Simulation summary

We ran r2SCAN with HSE06's shift on amorphous Zr80Te20 oxide (remark: a learned potential made the glass) and found that its calculated optical band gap Eg from the Tauc plot is 4.13 eV and its RI at 633 nm is 2.196.
When a-In₁₅Ge₂₅Te₃₃Se₂₇ is calculated with r²SCAN (remark: a learned potential made the glass), the static dielectric constant is 20.4.
When amorphous 70.9Nb₂O₅·29.1ZrO₂ is calculated with r2SCAN+rVV10 (remark: a learned potential made the glass), the mean number of nearest neighbours around a cation is 5.68, the average nearest-neighbor bond length is 1.992 Å and the formation energy is -2.96 eV/atom.
We ran r2SCAN with HSE06's shift on a-Ga₁₆Ge₃₂Se₅₂ (remark: a learned potential made the glass) and found that its RI at 1550 nm is 3.190.